DFT results

formula; symmetry; theory; theoretical onset above band gap [eV]; onset of direct absorption at 10 per μm [eV]; direct absorption at 589 nm [per μm]; efficiency of an ideal solar cell 0.5 μm thick by direct absorption [%]
KMnAs; P4/nmm, No. 129; r2SCAN+rVV10 shifted to the HSE06 gap; 0.06; 2.49; 3.7; 23.5
BaCr10S16; P-1, No. 2; r2SCAN shifted to the HSE06 gap; 0.16; 2.41; 0.00; 17.0